First-principles data

When H_i near a-Al2O3 on β-Ga2O3(-201) (4.3 Å into the β-Ga2O3 from interface 1, bonded to 1 O at charge +1, bonded to 2 Ga at charge -1, Fermi level at the VBM of β-Ga2O3, against H2 molecules) is calculated with HSE06 (remark: one site in one model; not checked against measurements), the formation energy of the +1 charge state is -3.04 eV and the formation energy of the -1 charge state is 5.70 eV.